First-principles data

Compound, Symmetry, Functional, Remark, Electron effective mass [m_0]
AsKS2, "P-3m1, No. 164", SCAN, -, 0.23
La4S2SeTe3, "Pm, No. 6", r2SCAN+D3(BJ), -, 0.61
Ba3SrAsBiO, Imm2, DFT (r2SCAN), -, 0.24
Lu4O9Sr3, "R3, No. 146", r2SCAN+D3(BJ), -, 0.42
lithium zinc phosphide, "P4/nmm, No. 129", DFT-PBEsol, -, 0.44
AlNbO6Pb2, "I4/m, No. 87", DFT-PBEsol, -, 0.56
Ca3Nb2O8, "C2/m, No. 12", vdW-DF-C09, doubtful: it relaxed to a cell whose proportions differ from the given one's by over 8%, 0.84
ordered Mg0.5Hg0.5S, "I-42d, No. 122", DFT (r2SCAN), -, 0.21
InO3Sc, "Imma, No. 74", mBJ, -, 0.44
Ca6FNPbSn, "F-43m, No. 216", mBJ, -, 0.10
BaCa2PSb, P4mm, DFT (r2SCAN), -, 0.50
KLi2F3, Immm, r2SCAN+SOC, -, 0.64
AsRhTi, "F-43m, No. 216", DFT-PBEsol, -, 0.59
Au3F7Si, "Cm, No. 8", DFT (r2SCAN), -, 1.51
Li2InAlSe3S, Cm, r2SCAN+D3(BJ)-ATM, -, 0.24
Ag2BGaS4, "I-4, No. 82", mBEEF, -, 0.23